DFT results

According to r2SCAN meta-GGA, interstitial H (charge 0; with a neutral H atom or a hole on O) in a-InGaZnO4 (low density, 5.53 g/cc) (remark: not checked against measurements; a learned potential made the glass; such forms are almost never the stable ones; most sites ionize in HSE06) has a standard deviation σ of the entire electron paramagnetic resonance spectrum due to indium, gallium and hydrogen hyperfine splittings, mean of 10 sites of 17.9 mT, a SD of the complete ESR hyperfine pattern from In, Ga and H (minimum of 10 sites) of 10.3 mT, an rms width of the whole ESR spectrum from In, Ga and H hyperfine splittings (largest of 10 sites) of 34.1 mT and a 1σ spread among 10 sites in the standard deviation of the whole electron spin resonance pattern due to indium, gallium and hydrogen hyperfine splittings of 7.4 mT.